Computed values

* CaLaRhGa (space group Amm2): DFT-r2SCAN mean Bader charge (Ca) 1.31 e, mean Bader charge (La) 1.22 e, mean Bader charge (Rh) -1.58 e, mean Bader charge (Ga) -0.95 e
* CaRu₂C₂ (space group I4/mmm): DFT-r2SCAN mean Bader charge (Ca) 1.42 e, mean Bader charge (Ru) 0.26 e, mean Bader charge (C) -0.97 e
* Al₂SbP (space group I4̄2d): r2SCAN+rVV10 mean Bader charge (Al) 2.02 e, mean Bader charge (Sb) -1.84 e, mean Bader charge (P) -2.19 e
* Mn8Ge2B3 (space group Pmmn): DFT-r2SCAN mean Bader charge (Mn) 0.54 e, mean Bader charge (Ge) -0.83 e, mean Bader charge (B) -0.88 e
* Eu₃Ga₈ (space group Immm): DFT-r2SCAN mean Bader charge (Eu) 1.32 e, mean Bader charge (Ga) -0.49 e
* Pt3Bi2Sb2 (space group P21/c): DFT-r2SCAN mean Bader charge (Pt) -0.80 e, mean Bader charge (Bi) 0.60 e, mean Bader charge (Sb) 0.61 e
* TiNi₂Pd₆ (space group C2/m): DFT-r2SCAN mean Bader charge (Ti) 1.58 e, mean Bader charge (Ni) 0.12 e, mean Bader charge (Pd) -0.30 e
* LaZn₂Al₃ (space group C2/m): DFT-r2SCAN mean Bader charge (La) 1.39 e, mean Bader charge (Zn) -1.36 e, mean Bader charge (Al) 0.44 e
* LaMnInSe3 (space group P21/m): r2SCAN+rVV10 mean Bader charge (La) 1.83 e, mean Bader charge (Mn) 1.07 e, mean Bader charge (In) 0.61 e, mean Bader charge (Se) -1.17 e
* BaCuAgGe₂ (space group I4̄m2): DFT-r2SCAN mean Bader charge (Ba) 1.25 e, mean Bader charge (Cu) -0.07 e, mean Bader charge (Ag) -0.28 e, mean Bader charge (Ge) -0.45 e
* Y₂Ag₃GeTe₆ (space group C2/m): r2SCAN+rVV10 mean Bader charge (Ag) 0.24 e, mean Bader charge (Y) 1.83 e, mean Bader charge (Ge) 0.48 e, mean Bader charge (Te) -0.81 e
* PrZn₃ (space group Pnma): DFT-r2SCAN mean Bader charge (Pr) 1.38 e, mean Bader charge (Zn) -0.46 e